First-principles data

C<sub>11</sub>H<sub>11</sub>N<sub>3</sub>S<sub>2</sub> (P-1)
functional: r2SCAN + SOC
valence-band spin splitting: 0.00 meV
valence-band spin-splitting strength α<sub>v</sub>: 0.00 eV Å
conduction band spin-splitting energy: 0.00 meV
spin-splitting parameter α of the conduction band: 0.00 eV Å

Zr2NiPtSn2 (Pm)
functional: r2SCAN + SOC
valence-band spin splitting: 0.00 meV
conduction band spin-splitting energy: 10 meV
spin-splitting parameter α of the conduction band: 0.17 eV Å

ordered Tl<sub>2</sub>Te<sub>0.5</sub>Se<sub>0.5</sub> (P2<sub>1</sub>/m)
functional: r2SCAN + SOC
valence-band spin splitting: 0.00 meV
valence-band spin-splitting strength α<sub>v</sub>: 0.00 eV Å
conduction band spin-splitting energy: 0.00 meV
spin-splitting parameter α of the conduction band: 0.00 eV Å

Rb<sub>3</sub>Tl<sub>3</sub>ZnF<sub>8</sub> (R-3m)
functional: r2SCAN + SOC
valence-band spin splitting: 0.00 meV
valence-band spin-splitting strength α<sub>v</sub>: 0.00 eV Å
conduction band spin-splitting energy: 0.00 meV
spin-splitting parameter α of the conduction band: 0.00 eV Å

Sr<sub>2</sub>CdZrS<sub>5</sub> (Cmc2<sub>1</sub>)
functional: r2SCAN + SOC
valence-band spin splitting: 0.00 meV
valence-band spin-splitting strength α<sub>v</sub>: 0.05 eV Å
conduction band spin-splitting energy: 0.00 meV

CsFeInH<sub>6</sub> (P312)
functional: r2SCAN + SOC
valence-band spin splitting: 81 meV
conduction band spin-splitting energy: 0.00 meV
spin-splitting parameter α of the conduction band: 0.07 eV Å

Hg<sub>3</sub>(PO<sub>4</sub>)Cl (P2<sub>1</sub>3)
functional: r2SCAN + SOC
valence-band spin splitting: 4 meV
conduction band spin-splitting energy: 5 meV

K<sub>3</sub>Y<sub>3</sub>TiS<sub>8</sub> (R-3m)
functional: r2SCAN + SOC
valence-band spin splitting: 0.00 meV
valence-band spin-splitting strength α<sub>v</sub>: 0.00 eV Å
conduction band spin-splitting energy: 0.00 meV
spin-splitting parameter α of the conduction band: 0.00 eV Å

monocalcium aluminate-II
functional: r2SCAN + SOC
valence-band spin splitting: 0.00 meV
valence-band spin-splitting strength α<sub>v</sub>: 0.00 eV Å
conduction band spin-splitting energy: 0.00 meV
spin-splitting parameter α of the conduction band: 0.00 eV Å

C<sub>10</sub>H<sub>20</sub>N<sub>2</sub>O<sub>6</sub> (P2<sub>1</sub>/c)
functional: r2SCAN + SOC
valence-band spin splitting: 0.00 meV
valence-band spin-splitting strength α<sub>v</sub>: 0.00 eV Å
conduction band spin-splitting energy: 0.00 meV
spin-splitting parameter α of the conduction band: 0.00 eV Å

CsRb2CdF5 (Immm)
functional: r2SCAN + SOC
valence-band spin splitting: 0.00 meV
valence-band spin-splitting strength α<sub>v</sub>: 0.00 eV Å
conduction band spin-splitting energy: 0.00 meV
spin-splitting parameter α of the conduction band: 0.00 eV Å

CaMgTaN<sub>3</sub> (P2<sub>1</sub>/m)
functional: r2SCAN + SOC
valence-band spin splitting: 0.00 meV
valence-band spin-splitting strength α<sub>v</sub>: 0.00 eV Å
conduction band spin-splitting energy: 0.00 meV
spin-splitting parameter α of the conduction band: 0.00 eV Å

LiPbSeI (R3m)
functional: r2SCAN + SOC
valence-band spin splitting: 89 meV
conduction band spin-splitting energy: 220 meV
spin-splitting parameter α of the conduction band: 1.7 eV Å

C<sub>2</sub>I<sub>2</sub>F<sub>4</sub> (P2<sub>1</sub>/c)
functional: r2SCAN + SOC
valence-band spin splitting: 0.00 meV
valence-band spin-splitting strength α<sub>v</sub>: 0.00 eV Å
conduction band spin-splitting energy: 0.00 meV
spin-splitting parameter α of the conduction band: 0.00 eV Å

BaLa<sub>2</sub>Se<sub>4</sub> (Pnma)
functional: r2SCAN + SOC
valence-band spin splitting: 0.00 meV
valence-band spin-splitting strength α<sub>v</sub>: 0.00 eV Å
conduction band spin-splitting energy: 0.00 meV
spin-splitting parameter α of the conduction band: 0.00 eV Å

sodium hexachlorohafnate (R-3)
functional: r2SCAN + SOC
valence-band spin splitting: 0.00 meV
valence-band spin-splitting strength α<sub>v</sub>: 0.00 eV Å
split-off gap in the conduction band: 0.31 eV
conduction band spin-splitting energy: 0.00 meV
spin-splitting parameter α of the conduction band: 0.00 eV Å

Li<sub>3</sub>PoO<sub>3</sub>(OH) (P2<sub>1</sub>/m)
functional: r2SCAN + SOC
valence-band spin splitting: 0.00 meV
valence-band spin-splitting strength α<sub>v</sub>: 0.00 eV Å
conduction band spin-splitting energy: 0.00 meV
spin-splitting parameter α of the conduction band: 0.00 eV Å

NaIn(SeO<sub>3</sub>)<sub>2</sub> (Pnma)
functional: r2SCAN + SOC
valence-band spin splitting: 0.00 meV
valence-band spin-splitting strength α<sub>v</sub>: 0.00 eV Å
conduction band spin-splitting energy: 0.00 meV
spin-splitting parameter α of the conduction band: 0.00 eV Å

SrCaLaSbO6 (Pc)
functional: r2SCAN + SOC
valence-band spin splitting: 4 meV
conduction band spin-splitting energy: 0.00 meV

LiCuHfSe<sub>3</sub> (P2<sub>1</sub>/m)
functional: r2SCAN + SOC
valence-band spin splitting: 0.00 meV
valence-band spin-splitting strength α<sub>v</sub>: 0.00 eV Å
conduction band spin-splitting energy: 0.00 meV
spin-splitting parameter α of the conduction band: 0.00 eV Å

La<sub>2</sub>MgO<sub>4</sub> (Cmce)
functional: r2SCAN + SOC
valence-band spin splitting: 0.00 meV
valence-band spin-splitting strength α<sub>v</sub>: 0.00 eV Å
conduction band spin-splitting energy: 0.00 meV
spin-splitting parameter α of the conduction band: 0.00 eV Å

Cs<sub>4</sub>Rb<sub>2</sub>BiAs (P-6m2)
functional: r2SCAN + SOC
valence-band spin splitting: 16 meV
valence-band spin-splitting strength α<sub>v</sub>: 0.20 eV Å
conduction band spin-splitting energy: 0.00 meV

Sr<sub>2</sub>SiSe<sub>4</sub> (P2<sub>1</sub>/m)
functional: r2SCAN + SOC
valence-band spin splitting: 0.00 meV
valence-band spin-splitting strength α<sub>v</sub>: 0.00 eV Å
conduction band spin-splitting energy: 0.00 meV
spin-splitting parameter α of the conduction band: 0.00 eV Å

C13H19AlCl2N2 (C2/c)
functional: r2SCAN + SOC
valence-band spin splitting: 0.00 meV
valence-band spin-splitting strength α<sub>v</sub>: 0.00 eV Å
conduction band spin-splitting energy: 0.00 meV
spin-splitting parameter α of the conduction band: 0.00 eV Å